Computed values

At the transition-state theory on optB88-vdW//r2SCAN+rVV10 level, the reaction Ta(NMe2)5 → Ta(NMe2)4* + NMe2* (Ta(NMe2)5 = pentakis(dimethylamido)tantalum) at a full inhibitor layer of aniline (bound by aniline → C6H6N* + ½ H2; 5.4 per nm²) on bare Cu(111) (1.48 nm² cell, gas at 10 Pa) (remark: not checked against measurements; a higher saddle may lie on the way; a surface atom is drawn up, over an unknown barrier; an unconfirmed saddle; with estimated vibrations) shows an activation energy for reaction out of the adsorbed state from the Arrhenius equation at 250 °C of 2.32 eV, a log10 of the first-order rate constant for reaction of the adsorbed species, in s⁻¹, at 250 °C of -8.2 and a log10 of the forward rate per site in s⁻¹ at 250 °C, ignoring the reverse reaction of -16.6. According to transition-state theory on HSE06-D3(BJ)//r2SCAN+rVV10, the reaction O-H* + SiMe2(C2H4CF3)(NMe2) → O-SiMe2(C2H4CF3)* + HNMe2 (SiMe2(C2H4CF3)(NMe2) = (dimethylamino)dimethyl(3,3,3-trifluoropropyl)silane) on a-HfO2 slab with 6.7 surface OH per nm² (1.19 nm² cell, gas at 10 Pa) (remark: r2SCAN+rVV10 missed its lab check on sticking probabilities; a higher saddle may lie on the way; an upper limit; one patch of a glass that a learned potential made) has an activation energy for reaction out of the adsorbed state from the Arrhenius equation at 250 °C of 1.00 eV, a log10 of the first-order rate constant for reaction of the adsorbed species, in s⁻¹, at 250 °C of 2.5 and a log10 of the reaction probability per impingement at T = 250 °C of -5.1. At the transition-state theory on optB88-vdW//r2SCAN+rVV10 level, the reaction HfI4 → HfI3* + I* at a full inhibitor layer of pyridine (bound by pyridine → C5H4N* + ½ H2; 4.7 per nm²), less one molecule per cell, on bare W(110) slab (1.48 nm² cell, gas at 10 Pa) (remark: not checked against measurements; from a constrained structure, not a true saddle; the inhibitors move aside, over an unknown barrier; the rate leaves out the wait in a deeper state, so may be far too fast; the top may be a constrained point on the way into the layer; with estimated vibrations) shows an activation energy for reaction out of the adsorbed state from the Arrhenius equation at 250 °C of 0.34 eV and a log10 of the first-order rate constant for reaction of the adsorbed species, in s⁻¹, at 250 °C of 9.8. According to transition-state theory on r2SCAN+rVV10, the reaction OH* + Si(OH)(OtBu)3 → C12H27O4Si* + H2O (Si(OH)(OtBu)3 = tris(tert-butoxy)(hydroxy)silane) at a full inhibitor layer of (dimethylamino)trimethylsilane (bound by SiMe3(NMe2) + H* → SiC3H9* + C2H7N; 2.8 per nm²), less one molecule per cell, on a-SiO2 slab with 4.1 surface OH per nm² (1.45 nm² cell, gas at 10 Pa) (remark: not checked against measurements; one patch of a glass that a learned potential made; the slab has a lower form; with estimated vibrations) has an activation energy for reaction out of the adsorbed state from the Arrhenius equation at 250 °C of 1.46 eV, a log10 A (s⁻¹), reaction from the adsorbed state, 250 °C of 12.4, a log10 of the first-order rate constant for reaction of the adsorbed species, in s⁻¹, at 250 °C of -1.6, a log10(k_rev/s⁻¹) at 250 °C of 7.0, an EA (Arrhenius) for volatile product desorption at 250 °C of 0.31 eV and a log10 of the product desorption prefactor in s⁻¹ (250 °C) of 12.1. At the transition-state theory on r2SCAN+rVV10 level, the reaction [C2H4S2]H* + MoO2Cl2 → [C2H4S2]MoO2Cl* + HCl at a full inhibitor layer of 1,2-ethanedithiol (bound by ethanedithiol → C2H5S2* + ½ H2; 3.4 per nm²) on clean TiN(100) surface (1.78 nm² cell, gas at 10 Pa) (remark: not checked against measurements; a higher saddle may lie on the way; an unconfirmed saddle; the reference layer relaxed to a lower form; with estimated vibrations) shows an activation energy for reaction out of the adsorbed state from the Arrhenius equation at 400 °C of 0.83 eV, a log10 A (s⁻¹), reaction from the adsorbed state, 400 °C of 13.2, a log10 of the first-order rate constant for reaction of the adsorbed species, in s⁻¹, at 400 °C of 7.0 and a log10 of the reaction probability per impingement at T = 400 °C of 0.0. At the transition-state theory on r2SCAN+rVV10 level, the reaction NiCp2 → C10H9Ni* + H* (by C-H scission; NiCp2 = bis(cyclopentadienyl)nickel) at a full inhibitor layer of aniline (bound by aniline → C6H6N* + ½ H2; 1.9 per nm²), less one molecule per cell, on bare Ru(0001) slab (1.57 nm² cell, gas at 10 Pa) (remark: not checked against measurements; a higher saddle may lie on the way; with estimated vibrations) shows an activation energy for reaction out of the adsorbed state from the Arrhenius equation at 250 °C of 0.35 eV, a log10 A (s⁻¹), reaction from the adsorbed state, 250 °C of 13.1, a log10 of the first-order rate constant for reaction of the adsorbed species, in s⁻¹, at 250 °C of 9.7, a log10(k_rev/s⁻¹) at 250 °C of 6.6 and a log10 of the reaction probability per impingement at T = 250 °C of 0.0. At the transition-state theory on ωB97M-V//r2SCAN+rVV10 level, the reaction Si-H* + HfCp(NMe2)3 → Si-Hf(C5H5)(NMe2)2* + HNMe2 (HfCp(NMe2)3 = (cyclopentadienyl)tris(dimethylamido)hafnium) on Si(110) slab with one H adsorbed on each Si atom of the top layer (1.25 nm² cell, gas at 10 Pa) (remark: r2SCAN+rVV10 missed its lab check on sticking probabilities; a higher saddle may lie on the way) shows an activation energy for reaction out of the adsorbed state from the Arrhenius equation at 250 °C of 0.88 eV, a log10 of the first-order rate constant for reaction of the adsorbed species, in s⁻¹, at 250 °C of 3.9 and a log10 of the reaction probability per impingement at T = 250 °C of -8.9. According to transition-state theory on rev-vdW-DF2//r2SCAN+rVV10, the reaction [C4H9S]* + Si(NCO)4 → NCO* + [C4H9S]Si(NCO)3 at a full inhibitor layer of butanethiol (bound by BuSH → C4H9S* + ½ H2; 5.9 per nm²) on bare Mo(110) slab (1.54 nm² cell, gas at 10 Pa) (remark: not checked against measurements; from a constrained structure, not a true saddle; its electronic state is in doubt; the top may be a constrained point on the way into the layer; with estimated vibrations) has an activation energy for reaction out of the adsorbed state from the Arrhenius equation at 250 °C of 2.50 eV and a log10 of the first-order rate constant for reaction of the adsorbed species, in s⁻¹, at 250 °C of -16.5.